Task: estimate the r²SCAN result for (111) cleavage through a layer of interstitial Fe in cubic Si (elemental silicon) (Fd3̄m) (1 Fe per 4 primitive in-plane unit cells (planar density 1.95 × 10¹⁴ cm⁻²), electrically neutral cell, cleaved between layers initially 2.36 Å apart, Fe on the relaxed fracture surface).
Answer: Fe Bader charge 0.50 e, d_min(Fe-Si) 2.381 Å, z(Fe) − z(topmost host atom) 0.91 Å and Fe site moment, m(Fe) 3.23 μ_B